First-principles data

crystal  system  method  remark  result
monoclinic hafnium(IV) oxide  B-on-Hf substitution, spin state with total moment 1 μB for defect charge 0 and 0 μB for defect charge -1  HISS  it has rearranged away from the named sites; such values missed their lab check  emission FWHM at 0 K for electron capture in charge state 0 0.60 eV
diamond cubic elemental silicon  Tc at an interstitial site, spin state with total moment 0 μB for defect charge +1 and 1 μB for defect charge 0  HSE  such values missed their lab check  emission FWHM at 0 K for electron capture in charge state +1 0.05 eV; luminescence band width at 0 K for capture of a hole by the defect with charge 0 0.05 eV